According to r2SCAN+rVV10, the reaction Si-H* + Ir(acac)3 → Si-Ir(acac)2* + Hacac (ligand exchange on a hydrogen-ended surface) on Si(100)-(2×1)-H with singly H-terminated dimer atoms (periodic surface cell, 1.18 nm²) has a d(Ir-Si) of the new bond, product of 2.32 Å.